formula	case	theory	remark	calculated band gap (counting any defect levels) [eV]
antipolar orthorhombic (Pbca) HfO2 doped with 6.25 cat.% Ce	Hf30Ce2O64 SQS supercell, one configuration, matched to the polar phase's (111) plane at -1% biaxial strain, own lowest-energy orientation	HSE06 on r²SCAN+rVV10 geometries	not checked against measurements	4.2